First-principles data

1. (001)-oriented freestanding β-Ga2O3 (C2/m) film 6 cation layers thick, indexed using lattice parameters 12.2, 3.0 and 5.8 Å, applied biaxial strain of -2%, nothing adsorbed: r²SCAN+rVV10 (remark: not checked against measurements) effective coordination number in cation layer 2 from the surface, averaged over both faces 4.9